ZrRu on top of SiGe(110) by r2SCAN => specific interfacial energy 0.75 J m-2
Fd-3m ScNi₂(110) grown on Cmcm CrB(111) by r2SCAN+rVV10 => work of separation 4.81 J m-2, closest atomic contact across the interface 1.94 Å, work function of ScNi₂ minus that of CrB -0.85 eV
Fm-3m HfO2(111) on Pnnm RuAs2(010) by r2SCAN+rVV10 with HSE06 band edges => ΔE_v (HfO₂ relative to RuAs₂) -2.00 eV, ΔE_c (HfO₂ relative to RuAs₂) 2.44 eV
Yb₃Ge₅ on top of H-terminated diamond(001) by r2SCAN with HSE06 band edges (remark: this method failed its lab check) => electron Schottky barrier 3.93 eV, hole Schottky barrier 1.36 eV
film of F-43m ZnSe(110) on Cmc2₁ BaMgF₄(010) by r2SCAN+rVV10 with HSE06 band edges => ΔE_v (ZnSe relative to BaMgF₄) 4.99 eV, ΔE_c (ZnSe relative to BaMgF₄) -2.13 eV
film of Fm-3m SrO(100) on P6₃mc BeO(10-10) by r2SCAN+rVV10 with HSE06 band edges => ΔE_v (SrO relative to BeO) 1.35 eV, ΔE_c (SrO relative to BeO) -3.47 eV
a-ZrO₂/crystalline Mo₃Nb interface, interfacial oxygen 7 nm⁻² by r2SCAN with HSE06 band edges (remark: a learned potential made the glass; doubtful) => hole Schottky barrier 3.676 eV
Li on top of Ge(111) by r2SCAN => specific interfacial energy -1.50 J m-2
a-Al₂O₃/crystalline MoNbC₂ interface, interfacial oxygen 2 nm⁻² by r2SCAN (remark: a learned potential made the glass) => workfunction of the detached gate metal 5.608 eV, unrelaxed work of separation 2.256 J m-2
bilayer with PtSe₂ on top of SnSe₂ by r2SCAN+rVV10 with HSE06 band edges (remark: this method failed a lab check: barrier for holes) => ΔE_v (SnSe₂ relative to PtSe₂) -0.678 eV
Hg0.625Cd0.1875Mg0.1875Se/ZnTe on ZnTe(001) by HSE06 + spin-orbit coupling => ΔE_c (ZnTe relative to Hg₀.₆₂₅Cd₀.₁₈₇₅Mg₀.₁₈₇₅Se) 1.840 eV, ΔE_v (Hg₀.₆₂₅Cd₀.₁₈₇₅Mg₀.₁₈₇₅Se relative to ZnTe) -0.510 eV, theoretical band gap E_g of Hg₀.₆₂₅Cd₀.₁₈₇₅Mg₀.₁₈₇₅Se 0.659 eV, theoretical band gap E_g of ZnTe 1.989 eV
Ag(001) on BaO-ended BaZrO3(001) (cubic perovskite structure) by r2SCAN+rVV10 => interfacial spacing d 2.70 Å